First-principles data

HfZrC$_{2}$ in R$\bar{3}$m, boron incorporated on the carbon sublattice ($\mathrm{B_{C}}$), 1 in every 14 substituted by GGA-PBEsol => near-Fermi-level density of states (DOS, window half-width ≈ 0.4 eV) 0.166 states/eV per atom
Cu$_{3}$AlIn$_{2}$O$_{6}$ in C2/m by GGA-PBEsol => volume per atom 12.3 Å3/atom
Si$_{3}$CSn$_{2}$ in P3m1, indium incorporated on the silicon sublattice ($\mathrm{In_{Si}}$) (next to 1 Si and 3 Sn), 1 in every 12 substituted by LAK (remark: doubtful: it includes the strain energy of another functional's geometry) => energy of substitution 0.85 eV
Sb$_{2}$S$_{3}$ (diantimony trisulfide) in R$\bar{3}$m, two-dimensional crystal, layer count 3 by HSE06@PBE => valence band maximum below the vacuum level 5.70 eV